Calculations on Mo3VS2Se6 [Pm, No. 6] ((001) biaxial strain, ε = +1.2%) with rev-vdW-DF2 yield a N(E) within ~0.4 eV of EF of 0.333 states/eV per atom, an E_strain of 3.537 meV/atom and an average in-plane stress (σxx + σyy)/2 (tensile > 0) of 2.409 GPa.